r2SCAN molecular dynamics gives the recoil ejection of O from the surface of bare a-InGaZnO4 (T = 0 K, cell area A = 1.16 nm², E_recoil = 7.416 eV, outward and ⊥ surface, O bound to 2 substrate Ga atoms, height −0.38 Å relative to the topmost atom, single trajectory) (remark: a learned potential made the glass) a local moment μ_O (within atomic spheres, t = 5.94 fs) of 0.00 μB, a local moment μ_O (within atomic spheres, t = 13.4 fs) of 0.00 μB, a local moment μ_O (within atomic spheres, t = 23.64 fs) of 1.25 μB, a local moment μ_O (within atomic spheres, t = 33.7 fs) of 1.34 μB, a local moment μ_O (within atomic spheres, t = 49.91 fs) of 1.44 μB and a local moment μ_O (within atomic spheres, t = 65.3 fs) of 1.49 μB.